First-principles data

Cr(110) on MgO(001) (rock salt structure)
functional: r2SCAN+rVV10
interfacial separation: 2.47 Å

Pd(001) on SnO2(110) (rutile structure)
functional: r2SCAN+rVV10
interfacial separation: 1.53 Å

K(110) on Si-ended La2SiO5(010) (X1 oxyorthosilicate structure)
functional: r2SCAN+rVV10
interfacial separation: 1.63 Å

interface between Ta (110) and AlF3 (01−12) (rhombohedral trifluoride type)
functional: r2SCAN+rVV10
interfacial separation: 1.62 Å